With r2SCAN+rVV10, we obtain for a freestanding (100)-oriented tetragonal HfO2 (P42/nmc) thin film with a thickness of 8 cation layers (3.6 × 3.6 × 5.2 Å cell setting, each surface with 1 × (2 N in place of 3 O) per 37 Å² cell) (remark: not checked against measurements; it may have no barrier to the lower form; only metastable) an effective coordination number in cation layer 1 from the surface, averaged over both faces of 4.8, an effective coordination number in cation layer 2 from the surface, averaged over both faces of 5.6, an effective coordination number in cation layer 3 from the surface, averaged over both faces of 7.0 and an effective coordination number in cation layer 4 from the surface, averaged over both faces of 6.8.

Calculations on an O atom (neighbours In at 2.10 Å (which has 5 O), In at 2.12 Å (6 O), In at 2.12 Å (5 O); 2.23 Å from the defect) at an O vacancy (charge +2; the missing O was bonded to 3 In; nearest metals In at 2.2 Å, In at 2.2 Å, In at 2.7 Å, In at 3.4 Å and In at 3.6 Å) in amorphous In-Ga-Zn oxide (In:Ga:Zn = 3:1:1) with HSE06 on r2SCAN geometries (remark: such values missed their lab check; a learned potential made the glass; includes a lasting rearrangement of the glass) yield a ¹⁷O quadrupolar coupling constant C_Q of 5.73 MHz and an asymmetry parameter of the nuclear quadrupole interaction of 0.25.

Calculations on silicon–hydrogen bond hydrolysis in SiH2F-H by liquid water (associative route in pure H₂O, 3 explicit waters in addition to the reactants) with DLPNO-CCSD(T)/CBS//B3LYP-D4 plus ωB97M-V/SMD solvation (remark: this method missed its lab check; the change with temperature is unreliable) yield a log10 of the Eyring rate constant per bond (s⁻¹) in pure water at 80 °C of -0.6 and a log10 of the Eyring rate constant per bond (s⁻¹) in pure water at 160 °C of 0.7.

With rev-vdW-DF2, we obtain for atomic O on the ferromagnetic Co(0001) surface (O coverage 2.1 atoms/nm², lowest-energy site) (remark: this method missed its lab check on pure metals) an energy of adsorption per O atom from H2O gas with release of H2 gas (negative for an exothermic process) of -0.37 eV.

Calculations on the gas-phase reaction TaH(NMe2)4 → Ta(NMe2)3 + HNMe2 with CCSD(T)//PBE0-D3(BJ) (remark: not checked against measurements) yield an enthalpy change of the reaction at 298 K of 228.6 kJ mol⁻¹.

Calculations on the gas-phase reaction HfI4 + Si(OSiH3)3 → HfI3 + SiI(OSiH3)3 (second reactant: a molecular model of an E′ centre, which is a threefold Si with an unpaired electron; surface modeled: silica) with PBE0-D3(BJ)//ωB97X-D3(BJ) (remark: not checked against measurements; the saddle lies below the separated products; another of the model's groups binds in the highest saddle, which may lie too low; strong spin-orbit coupling is left out) yield an enthalpic barrier at 298 K from infinitely separated reactants along the doublet reaction path of -24.0 kJ mol⁻¹.

Calculations on the reaction C2H6* → 2 CH3* on Si-terminated hexagonal MoSi2(10-11) with harmonic transition-state theory on RPBE//rev-vdW-DF2 (remark: only an estimate, as no saddle converged; the reactant is unbound in this method, so this means little) yield a log10 of the rate constant of the forward reaction in s⁻¹ at 200 °C of -12.8, a log10 of the rate constant of the forward reaction in s⁻¹ at 300 °C of -8.4 and a log10 of the rate constant of the forward reaction in s⁻¹ at 400 °C of -5.2.

With ωB97M-V//r2SCAN+rVV10, we obtain for BuPO3H2 adsorbed on bare Cu2O(111) (coverage 0.81 per nm², intact) (remark: not checked against measurements) an E_ads (negative for stable adsorption) of -2.77 eV.

With DFT (r2SCAN), we obtain for an In atom (bonded to 5 O; to 6 O without the defect; 2.75 Å from the defect) at interstitial H (charge -1; as H on metal; nearest metals Zn at 1.6 Å, Zn at 1.9 Å, In at 2.7 Å, Zn at 2.9 Å and Zn at 2.9 Å) in amorphous In-Zn oxide (In:Zn = 1:3) (remark: not checked against measurements; a learned potential made the glass; usually not the lowest form at this charge; includes a lasting rearrangement of the glass; without the cell's charged background, about 0.2 eV higher per unit of positive charge; with the core hole its sign may differ) an In 1s binding energy shift in the initial-state approximation, relative to the In mean in the pristine film of 0.07 eV and an In 1s binding energy shift in the initial-state approximation, relative to the same atom without the defect of 0.08 eV.

Calculations on the inversion domain boundary of the type IDB* on (11-20) in GaAs [P63mc] (repeated every 30 Å) with TASK on r2SCAN geometries (remark: not checked against measurements; a shift away from the gap comes only from the repetition) yield a computed bandgap narrowing of -0.007 eV, a ΔEv relative to the perfect crystal of -0.014 eV and a conduction-band-edge shift with respect to the defect-free crystal, ΔE_CBM of -0.006 eV.

Calculations on dissociative electron ionisation of an isolated SnF2Cl molecule giving neutral SnFCl, F⁺ and 2 outgoing electrons with B2GP-PLYP-D3(BJ)//ωB97X-D3(BJ) (remark: not checked against measurements) yield a thermochemical threshold Eth(0 K) of 20.02 eV.

Calculations on a Zn atom (neighbours O at 1.92, 1.99, 1.99 and 2.11 Å; H at 1.88 Å; nearest metal Zn at 2.78 Å; 1.88 Å from the defect) at interstitial H (charge 0; as H on metal; nearest metals Zn at 1.8 Å, Zn at 1.9 Å, In at 2.5 Å, Ga at 2.8 Å and Zn at 3.4 Å) in amorphous phase of InGaZnO4 (3 K/ps quench) with LAK on r2SCAN geometries (remark: a learned potential made the glass; the structure isn't a minimum in HSE06; this form is never the stable one in HSE06) yield a spin-up minus spin-down s-electron count in the atomic PAW sphere of -0.009 electrons, a l = 1 projected spin population in the atom's PAW augmentation sphere of 0.002 electrons and an on-site d spin population (PAW sphere) of 0.052 electrons.

Calculations on the attack of the F⁻ ion on Si(SiH3)3–Cl (a cluster mimicking halogen-etched silicon) with Si–Cl bond cleavage under aqueous conditions (6 additional explicit H₂O, etchant at 1 mol L⁻¹, associative reaction path) with ωB97M-V/SMD//B3LYP-D4 (remark: this method missed its lab check) yield an electronic energy of the entrance-channel complex relative to the separated-reactant asymptote of -40.5 kJ mol⁻¹, an electronic energy change on forming the intermediate adduct from the isolated reactants of -80.5 kJ mol⁻¹ and an E_elec(PC) rel. to isolated reactants of -96.6 kJ mol⁻¹.

With r2SCAN+rVV10, we obtain for the etch step (*N)2(*NH)SiH + HF(g) + H2O(g) → (*N)2SiHF···*NH2 + H2O(g) (HF adding across the Si-N back bond (to *NH), with H2O as the proton's relay) on (0001)-oriented β-Si3N4 covered by NH2 and NH species at respective areal densities of 6.0 and 6.0 per nm² (A_cell = 1.50 nm²) (remark: this method missed its lab check on barriers) an Ea (from the adsorbed state) of 0.82 eV, a barrier height relative to the separated reactants of -0.38 eV, an Ea,rev (from adsorbed products) of 0.38 eV and an overall activation barrier including desorption (largest uphill energy difference from any state to a later one) of 1.12 eV.

With DFT (r2SCAN), we obtain for H interstitial in amorphous In-Ga-O (In:Ga = 1:2) (simulation cell of 180 atoms, sample ID 1) (remark: a learned potential made the glass; not checked against measurements) a mean O-site energy relative to the most stable form identified, over all O sites, +1 charge state of 0.95 eV and a σE over all O sites, q = +1 of 0.42 eV.

With r2SCAN on HSE06 geometries, we obtain for F on O's site next to Mg on Si's site in alpha-quartz SiO2 [P3221] (charge 0, spin 1/2, about C1 symmetry, nucleus: O with 1 Si at 1.56 Å and 1 Mg at 1.82 Å, 3.16 Å from the atom with the most spin) (remark: HSE06, which gave the structure, may spread the hole too far) a ¹⁷O NQCC of -1.90 MHz and a net unpaired spin inside the atomic Voronoi polyhedron of 0.090 electrons.

With DFT (r2SCAN), we obtain for Ba-doped polar orthorhombic HfO2 (Pca2₁) with Ba on 3.12% of cation sites and charge-compensating vacancies on 1.56% of O sites ((111) film with εxx = εyy = +1% in the film plane, one Hf31BaO63 SQS supercell, homogeneous reversal via space group Pbcm, O atoms traversing the cation planes) (remark: the same calculation in r2SCAN+rVV10 missed its lab check; real films switch at far lower fields) an Ec (intrinsic, max. path slope, forward) of 20.1 MV/cm and an Ec,int from the path's maximum slope, backward direction of 18.3 MV/cm.

With DFT (r2SCAN), we obtain for the 60° perfect dislocation in ZnSe [F-43m] (Burgers vector 1/2⟨110⟩, line along ⟨110⟩, glide plane (111), core structure: glide set, with a 5/7 ring and a single period, dipole array with cores 20 Å apart) (remark: not checked against measurements) a lower end of the bond-angle range at the Se core of 85 °, a largest bond angle in the Se core of 133 °, a lower bound of the signed atomic volume change (Voronoi, vs. bulk) at the selenium core of -6.7 % and a most positive relative deviation of an atom's Voronoi cell volume from its bulk value at the Se core of 12.6 %.

With r2SCAN+rVV10, we obtain for Sm-doped polar orthorhombic HfO2 (Pca2₁) with Sm on 6.25% of cation sites and charge-compensating vacancies on 1.56% of O sites (unstressed, disorder represented by a single Hf30Sm2O63 quasirandom cell) a volume/cation of 33.62 Å3 and an average polar anion displacement relative to the fluorite structure of 0.275 Å.

With ωB97M-V//ωB97X-D3(BJ), we obtain for gaseous Htriaz (name: 1,3-diisopropyltriazene) (remark: more diffuse functions might bind the anion more; the ion is at best metastable) an adiabatic electron affinity (EA_a) of -0.63 eV.

Calculations on the aqueous cleavage of the Ge-Ge bond of GeH2(GeH3)-GeH3 (a cluster model of germanium) by two HF (1 M pre-complexed etchant, +3 explicit H2O, direct reaction, no adduct formed) with PBE0-D3(BJ)/SMD//B3LYP-D4 (remark: this method missed its lab check; ωB97M-V's barriers for Ge and SiGe are far above those from measured etch rates) yield an activation free energy at 25 °C (largest rise from the reactants or any earlier minimum) of 166.8 kJ mol⁻¹ and a base-10 logarithm of the per-bond Eyring rate in s⁻¹ at 25 °C and a pre-associated etchant concentration of 1 mol L⁻¹ of -16.4.

With transition-state theory on ωB97M-V//r2SCAN+rVV10, we obtain for the reaction O-H* + Hf(NMe2)4 → O-Hf(NMe2)3* + HNMe2 (Hf(NMe2)4 = tetrakis(dimethylamido)hafnium) on m-ZrO2(-111) hydroxylated with 4.5 bridging OH nm⁻² (lateral cell area 1.33 nm², under 10 Pa of gas) (remark: r2SCAN+rVV10 missed its lab check on sticking probabilities) a log kb (base 10, backward reaction, s⁻¹) at 250 °C of 5.8 and a log10 of the reactive sticking probability at 250 °C of 0.0.

With HSE06 at r2SCAN's lattice, we obtain for a complex of substitutional silicon on the aluminum site and substitutional hafnium on the aluminum site in theta-Al2O3 (q = -1, point group Cs) an average distance between the defect Si atom and 3 neighboring O atoms of 1.719 Å.

Calculations on substitutional gadolinium on the indium site in zinc-blende InAs [F-43m] (each chemical potential set to the energy per atom of the pure element) with r2SCAN+rVV10 with HSE06 band edges (remark: the guest's 4f shell is frozen; not checked against measurements) yield a formation energy (EF = Eg/2) of -1.16 eV and a defect charge state q (EF at midgap) of 0.00 e.